Simulation summary

V_O defect in the interface region of a-SiO₂ on a-InGaZnO₄, interface model 2, at a depth of 1.7 Å in amorphous SiO₂ from interface 1, 2-fold coordinated by Si; HISS (remark: one site in one model; shallow levels aren't counted; includes a wider rearrangement of the stack); stable charge with the Fermi level at the VBM of amorphous InGaZnO4 2 e; stable charge with the Fermi level at the CBM of amorphous InGaZnO4 0.00 e
wurtzite-type AlN with yttrium substituted on 16.7% of the cation sites, (0001) film, in-plane biaxial strain +1%, a single quasi-random Al₄₀Y₈N₄₈ configuration; HSE06 on r²SCAN+rVV10 geometries (remark: this method missed its lab check); computed band gap (counting any defect levels) 4.58 eV
substitutional Zn on Al sites at the Σ5 (210)[001] STGB in L1₂ Al₃Sc, with 0.89 solute atoms per square nanometre; r²SCAN (remark: not checked against measurements); segregation energy from the same sort of site in bulk Al3Sc (negative if bound) (most stable site) -0.31 eV
gaseous Si(OMe)3(OPh), name: trimethoxy(phenoxy)silane; ωB97M-V without VV10//ωB97X-D3(BJ) (remark: not checked against measurements); mean static electronic polarizability 21.4 Å³
single gas-phase pair of neutral Cd and Os atoms, lowest-lying state found, rV(r)/(Z_1Z_2) in atomic units; scalar-relativistic r²SCAN (remark: not checked against measurements); screening function (0.9 Å apart) 0.00752; screening function (1 Å apart) 0.00520
Cu(C₃H₄N₂)(H₂O)₃⁺ (aq), roughly seesaw, singlet, ligand bound by 1 ring N, protonated at ring N; ligand, in any protonation state: pyrazole; B3LYP-D4/C-PCM with no outer waters; bond length from Cu to the ligand's ring N 1.929 Å; shortest bond length from Cu to water 2.018 Å; longest bond length from Cu to water 2.532 Å
cubic AlAs, vanadium on the aluminum site, neutral charge state, spin magnetic moment 2 μ_B; r²SCAN + T-matrix and Boltzmann transport (remark: this method missed its lab check; leaves out scattering by the defect's spin or reorientation); threshold defect concentration (lowering the lattice thermal conductivity at 300 K by 10%) 1e+19 cm⁻³; threshold defect concentration (lowering the lattice thermal conductivity at 300 K by 50%) 1.5e+20 cm⁻³
CH₃NHCHCH₂(ads) → CH₃NHCCH₂(ads) + H(ads) on the Co(0001) surface; harmonic transition-state theory on rev-vdW-DF2 (remark: this method missed its lab check on barriers); log10 of the forward rate constant in s⁻¹ (200 °C) 9.4; log10 of the forward rate constant in s⁻¹ (300 °C) 10.1; log10 of the forward rate constant in s⁻¹ (400 °C) 10.6; log10 of the backward rate constant in s⁻¹ (300 °C, per site at unit coverages) 8.6; log10 of the reaction probability per collision from the gas (300 °C) 0.0
Mo (Im3̄m), tensile loading in the [110] direction, uniaxial stress state; r²SCAN (remark: not checked against measurements; in r2SCAN an instability sets in before the peak); engineering tensile strain at the peak stress 30 %
bare ruthenium(0001), reaction SiMe2Cl2 → SiC2H6* + Cl* + Cl* (in which further bonds part too; SiMe2Cl2 = dichlorodimethylsilane), supercell area of 1.01 nm²; RPBE//r²SCAN+rVV10 (remark: r2SCAN+rVV10 missed its lab check on barriers); activation barrier (from the adsorbed state) 0.68 eV; transition-state energy (relative to the separated reactants) 1.21 eV
SiO₂ on Si₀.₇₅Ge₀.₂₅(110) coherently strained to Si, Si dangling bond (backed by three Si, a centre of the Pb family) near the interface, 0.9 Å into the Si0.75Ge0.25 from interface 1, total charge 0, reaction: Si• + H2O → Si-OH + H; r²SCAN + transition-state theory with a kT/h prefactor (remark: one path at one site in one model; the bonds that change differ from those named; the released atom ends up bonded, not free; not checked against measurements); log10 of the zero-point-corrected reverse rate per second (at 125 °C) 4.6; log10 of the zero-point-corrected reverse rate per second (at 400 °C) 8.2
dissociation of POCl₃ into POCl₂ and Cl in the gas phase; PBE0-D3(BJ)//ωB97X-D3(BJ) (remark: not checked against measurements); bond dissociation energy at 0 K 3.62 eV